Formula	Space group	Case	Theory	Remark	Result
Pt	Fm-3m	isolated 0.39 nm thick (100) slab, thickness of 2 atomic planes	PBEsol + non-self-consistent spin-orbit coupling	-	density of states at the Fermi level 1.79 states/(eV atom)
indium gallium zinc oxide (InGaZnO4)	P2/m	P atom occupying an O lattice site, cation-ordered structure, O site coordinated by 3 In + 1 Zn (mean distance 2.12 Å), total magnetic moment 1 μB for q = +6 and 0 μB for q = +5	HSE	it has rearranged away from the named sites; one charge is never the lowest (negative U); an unsure charge correction; from an extrapolated curve; such barriers missed their lab check, and real ones can be far lower	classical capture barrier from the configuration-coordinate curves (electron capture at charge +6) 1.15 eV
Pca2₁ HfO2 with 12.5% V on cation sites and 6.25% N on anion sites	-	unstressed, one Hf28V4O60N4 SQS, +P to −P along the lowest unconstrained path located, 32 f.u. switched	r²SCAN+rVV10	not checked against measurements	switching barrier 60.3 meV per formula unit
wurtzite Al0.75Sc0.25N:Zr with 6.25% cation-site substitution and 2.08% of cation sites vacant for charge compensation	-	film orientation (0001), -2% biaxial strain, single quasi-random Al32Sc12Zr3N48 supercell, mono-domain	r²SCAN	the same calculation in r2SCAN+rVV10 missed its lab check	piezoelectric constant d33,f of a clamped film (along its normal) 8.66 pm/V